DFT results

otherwise hydrogen-terminated Si(001) 2x1 surface with rebonded SB-type steps, reaction Si2Cl6(g) → Si2Cl5* + Cl* (dissociative adsorption) at two neighbouring rebonded atoms at a step's foot (bare Si and bare Si), 4.73 nm² cell by r2SCAN+rVV10 (remark: this method missed its lab check on barriers; a higher saddle may lie on the way; the saddle covers only part of the step) → activation barrier from the adsorbed state 0.79 eV, apparent activation energy (TS relative to the separated reactants) -0.48 eV, energy barrier of the reverse step 2.37 eV, energetic span δE, max(E$_j$ − E$_i$) with state j after state i 0.79 eV
non-crystalline silicon oxycarbide containing 9 atom % C but no H (simulation cell Si$_{42}$C$_{10}$O$_{64}$), reaction Si-O + H2O → Si-OH + H-O of one molecule with one Si-O bond, at the bond with the lowest transition state found by rev-vdW-DF2 on r2SCAN+rVV10 geometries (remark: barely checked against measurements; the glass is a bond-switching model; probably about 0.2 eV too low, to judge by coupled cluster on molecules) → activation energy relative to the molecule's lowest-energy state next to the bond 0.46 eV
Ge(110), with one H on each top Ge atom, etch step (*Ge)(*GeH)2GeH + MeOH(g) → (*Ge)(*GeH)2Ge(OCH3) + H2(g) (MeOH replacing H), 1.36 nm² cell by RPBE//r2SCAN+rVV10 (remark: r2SCAN+rVV10 missed its lab check on barriers) → energy barrier from the adsorbed reactants to the transition state 1.89 eV, E(TS) − E(separated reactants) 1.98 eV, activation energy of the reverse reaction starting from the adsorbed products 1.82 eV, overall activation barrier including desorption (largest uphill energy difference from any state to a later one) 1.98 eV
Ti(0001) with 0.8 I per nm² on its terrace, etch step *TiI + *I → TiI2(g) (the Ti is an adatom, and takes I from the terrace), 1.19 nm² cell by rev-vdW-DF2//r2SCAN+rVV10 (remark: not checked against measurements; its electronic state is in doubt; r2SCAN+rVV10's magnetism here may be an artefact; the saddle may be that of another motion) → E$_{act}$ 0.07 eV, activation energy of the reverse reaction, measured from the adsorbed products 0.08 eV